Ti-Ni-Ru compound Ti3NiRu2 (P4/mmm); r²SCAN; atomic volume: 14.1 Å3/atom
Hf-Ta-Sn compound Hf6TaSn (Pm-3); r²SCAN; interband imaginary permittivity ε″ at 0.5 eV: 90; interband imaginary permittivity ε″ at 0.75 eV: 66; interband imaginary permittivity ε″ at 1 eV: 33; interband imaginary permittivity ε″ at 1.25 eV: 36; interband imaginary permittivity ε″ at 1.5 eV: 39; interband imaginary permittivity ε″ at 2 eV: 19